Task: estimate the r2SCAN result for S substituting for Si at the Y3Si5(0001)/Si(111) interface (1.3×10¹⁴ per cm²) (remark: a lone dopant may differ; an idealized interface; this method failed its lab check).
Answer: energy change on moving the impurity from bulk silicon to the interface -2.76 eV, energy of segregation to the interface from within Y3Si5 0.06 eV, transfer energy from bulk Si to bulk Y3Si5 -2.82 eV and change in the conduction-band Schottky barrier with dopant segregation (doped − undoped) -0.03 eV

Task: estimate the r2SCAN result for interstitial chlorine at the interface of Si0.75Ge0.25 grown on (001)-oriented silicon (1.69×10¹⁴ per cm²) (remark: the alloy is an ordered stand-in).
Answer: energy change on moving the impurity from bulk silicon to the interface -0.06 eV, energy of segregation to the interface from within Si0.75Ge0.25 0.01 eV and transfer energy from bulk Si to bulk Si0.75Ge0.25 -0.07 eV